## In2 Pd3 Pt1 Te6 (space group P-3m1)
r2SCAN+rVV10 results
per-atom electron population of the occupied Pd(4d) states: 9.2
DOS-weighted average of E − EF over occupied Pd 4d states: -3.85 eV
per-atom electron population of the occupied Pt(5d) states: 8.9
DOS-weighted average of E − EF over occupied Pt 5d states: -4.05 eV
per-atom electron population of the occupied In(5s) states: 1.6
DOS-weighted average of E − EF over occupied In 5s states: -4.73 eV

## Al4 Ca1 Ga3 (space group P4/mmm)
DFT (r2SCAN) results
per-atom electron population of the occupied Ga(4s) states: 1.0
DOS-weighted average of E − EF over occupied Ga 4s states: -7.49 eV
per-atom electron population of the occupied Ga(4p) states: 2.6
DOS-weighted average of E − EF over occupied Ga 4p states: -3.70 eV
per-atom electron population of the occupied Al(3p) states: 2.0
DOS-weighted average of E − EF over occupied Al 3p states: -4.36 eV